Computed values

When electron carriers in C₁₀H₁₆O₁₀Zn [P1̄] is calculated with HSE06+SOC, the maximum power factor divided by relaxation time at 300 K is 7.3 ×10¹⁰ W/(m K² s), the maximum power factor divided by relaxation time at 600 K is 13 ×10¹⁰ W/(m K² s) and the maximum power factor divided by relaxation time at 900 K is 16 ×10¹⁰ W/(m K² s).
When electron carriers in Cd₄OS₃ [Pmn2₁] is calculated with r2SCAN+SOC, the maximum power factor divided by relaxation time at 300 K is 1.5 ×10¹⁰ W/(m K² s), the maximum power factor divided by relaxation time at 600 K is 4.1 ×10¹⁰ W/(m K² s) and the maximum power factor divided by relaxation time at 900 K is 7.4 ×10¹⁰ W/(m K² s).